First-principles data

At the WC level, PtAg8 (I4/mmm) shows an atomic volume of 16.6 Å³/atom.